Calculated properties

Rb3KZn2Pb2 [#6] by GGA-PBEsol → lowest optical phonon at the zone centre (negative if imaginary) 33.05 cm⁻¹
LaFCl2 [R3m] by r2SCAN+D3(BJ) → volume 24 Å³/atom